Computed values

compound  symmetry  system  functional  remark  surface energy [J m-2]
Co6GaGe  P-6m2  (21-30) surface  r²SCAN  -  1.57
Fe3ReO8  P1  (01-4) surface  r²SCAN  perhaps lowered by a distortion  0.52
hexagonal Ti2Sn  P6_3/mmc  (10-10) facet  r²SCAN  -  1.68
orthorhombic Rb2NiAs2  Cmcm  (010) facet, spin-restricted  r²SCAN  -  0.22